rhombohedral Fr₄MnCl₆ (R3̄c) | r²SCAN+U+rVV10 | average volume per atom 36.3 Å^3/atom
monoclinic La₅YGe₄ (Cc) | r2SCAN meta-GGA | average volume per atom 29.7 Å^3/atom
In2GeS5 (P63/mmc) | r²SCAN+rVV10 | average volume per atom 23.6 Å^3/atom
rhombohedral CsMg(BF₄)₃ (R3̄) | r2SCAN meta-GGA | average volume per atom 14.0 Å^3/atom